Calculated properties

PdPtSe4O10 (space group P-1); PW91 (remark: doubtful: it includes the strain energy of another functional's geometry); enthalpy of mixing ΔH_mix from the C2/c end members PtSe₂O₅ and PdSe₂O₅: -0.818 meV atom⁻¹
VW₃Ge₂Si₆ (space group C2/m); DFT (PBEsol); lowest Γ-point phonon frequency excluding acoustic modes (imaginary reported as negative): 98.80 cm^-1